Computed values

Task: estimate the r2SCAN meta-GGA result for the Σ = 57 (774)/[1-10] symmetrical tilt boundary in BCC tantalum.
Answer: radius of the largest interstitial hole, to the nearest nucleus 2.12 angstrom

Task: estimate the r2SCAN meta-GGA result for the (40-45)[1-210] symmetric tilt grain boundary in hcp Ru.
Answer: radius of the largest interstitial hole, to the nearest nucleus 2.09 angstrom

Task: estimate the r2SCAN meta-GGA result for the Σ49 (853)[-111] symmetric tilt grain boundary in bcc W.
Answer: radius of the largest interstitial hole, to the nearest nucleus 2.12 angstrom

Q: What does r2SCAN meta-GGA give for the (43-74) twin boundary in WC-type TaN (remark: a lower structure may exist)?
A: The radius of the largest interstitial hole, to the nearest nucleus is 2.11 angstrom.

Q: What does r2SCAN meta-GGA give for the Σ21 (541)[-111] symmetric tilt grain boundary in CsCl-type RhAl?
A: The radius of the largest interstitial hole, to the nearest nucleus is 2.05 angstrom.

Q: What does r2SCAN meta-GGA give for the Σ27 (552)[1-10] symmetric tilt grain boundary in fcc Ir?
A: The radius of the largest interstitial hole, to the nearest nucleus is 2.09 angstrom.

Task: estimate the r2SCAN meta-GGA result for the Σ3 (33-1)/(1 1 13)[1-10] asymmetric tilt grain boundary in fcc Rh.
Answer: radius of the largest interstitial hole, to the nearest nucleus 2.07 angstrom

Q: What does r2SCAN meta-GGA give for the Σ19 (116)[1-10] symmetrical tilt grain boundary in body-centered cubic molybdenum?
A: The radius of the largest interstitial hole, to the nearest nucleus is 2.23 angstrom.

Task: estimate the r2SCAN meta-GGA result for the Σ = 17 [001](530) symmetrical tilt boundary in diamond cubic silicon.
Answer: radius of the largest interstitial hole, to the nearest nucleus 2.50 angstrom

Task: estimate the r2SCAN meta-GGA result for the (410)[001] Σ17 STGB in CsCl-structured NiAl.
Answer: radius of the largest interstitial hole, to the nearest nucleus 2.19 angstrom

Q: What does r2SCAN meta-GGA give for the (312) twin boundary of C11b-MoSi2?
A: The radius of the largest interstitial hole, to the nearest nucleus is 2.19 angstrom.

Q: What does r2SCAN meta-GGA give for the bcc Nb Σ11[1-10](113) symmetric tilt GB?
A: The radius of the largest interstitial hole, to the nearest nucleus is 2.32 angstrom.

Q: What does r2SCAN meta-GGA give for the (132) twin boundary of C54-type TiSi2 (a < b < c)?
A: The radius of the largest interstitial hole, to the nearest nucleus is 1.94 angstrom.

Task: estimate the r2SCAN meta-GGA result for the Σ21 (4-21)[11-2] symmetric tilt grain boundary in rock-salt TiN.
Answer: radius of the largest interstitial hole, to the nearest nucleus 2.01 angstrom

Task: estimate the r2SCAN meta-GGA result for the asymmetric 54.0° grain boundary (-2 -11 8)/(-4 -1 2) (Σ63) in fluorite CoSi2 (remark: may depend on the cell's size).
Answer: radius of the largest empty sphere, measured to the nearest nucleus 2.36 angstrom

Task: estimate the r2SCAN meta-GGA result for the Ru2Al3 grain boundary (Os2Al3 structure type, asymmetric, 80°, planes (5 1 2)/(1 -1 -10)).
Answer: radius of the largest empty sphere, measured to the nearest nucleus 2.24 angstrom

Task: estimate the r2SCAN meta-GGA result for the Σ9 (110) twist grain boundary in fcc Cu.
Answer: radius of the largest interstitial hole, to the nearest nucleus 1.94 angstrom

Task: estimate the r2SCAN meta-GGA result for Σ3 (112)[1-10] symmetric tilt grain boundary in fcc Al.
Answer: radius of the largest interstitial hole, to the nearest nucleus 2.20 angstrom

Q: What does r2SCAN meta-GGA give for the asymmetric 48.9° grain boundary (1 -4 0)/(-10 -2 7) (Σ51) in L12 Al3Sc?
A: The radius of the largest empty sphere, measured to the nearest nucleus is 2.42 angstrom.

Task: estimate the r2SCAN meta-GGA result for the Al-rich antiphase boundary on (1 1 1) with displacement vector 1/2[1 0 0] in fluorite AuAl2.
Answer: radius of the largest empty sphere, measured to the nearest nucleus 2.60 angstrom

Q: What does r2SCAN meta-GGA give for the Σ17 [001] symmetric tilt grain boundary on the (410) plane of rocksalt TiC?
A: The radius of the largest interstitial hole, to the nearest nucleus is 2.10 angstrom.

Q: What does r2SCAN meta-GGA give for the Σ = 17 [001](410) symmetrical tilt boundary in diamond cubic carbon?
A: The radius of the largest interstitial hole, to the nearest nucleus is 1.81 angstrom.

Task: estimate the r2SCAN meta-GGA result for the Σ11 (77-1)/(-5-57)[1-10] asymmetric tilt grain boundary in fcc Ag (remark: a lower structure may exist; may depend on the cell's size).
Answer: radius of the largest interstitial hole, to the nearest nucleus 2.34 angstrom

Task: estimate the r2SCAN meta-GGA result for Σ3 [1-10] asymmetric tilt grain boundary with (55-7)/(-1-13) boundary planes in fcc Au (remark: a lower structure may exist; may depend on the cell's size).
Answer: radius of the largest interstitial hole, to the nearest nucleus 2.21 angstrom

Q: What does r2SCAN meta-GGA give for the Σ19 (32-50) twin boundary in WC-type WC?
A: The radius of the largest interstitial hole, to the nearest nucleus is 1.98 angstrom.

Q: What does r2SCAN meta-GGA give for the (103)[010] symmetric tilt grain boundary in θ-CuAl2?
A: The radius of the largest interstitial hole, to the nearest nucleus is 2.05 angstrom.

Q: What does r2SCAN meta-GGA give for the [1-10](112) symmetrical tilt boundary in rutile-type TiO2 (remark: may depend on the cell's size)?
A: The radius of the largest interstitial hole, to the nearest nucleus is 2.02 angstrom.

Task: estimate the r2SCAN meta-GGA result for the Σ29 (423)[11-2] symmetric tilt grain boundary in fluorite NiSi2.
Answer: radius of the largest interstitial hole, to the nearest nucleus 2.44 angstrom

Q: What does r2SCAN meta-GGA give for the (212) twin boundary in rutile SnO2?
A: The radius of the largest interstitial hole, to the nearest nucleus is 2.21 angstrom.

Task: estimate the r2SCAN meta-GGA result for (20-23)[1-210] symmetric tilt grain boundary in hcp Re.
Answer: radius of the largest interstitial hole, to the nearest nucleus 2.01 angstrom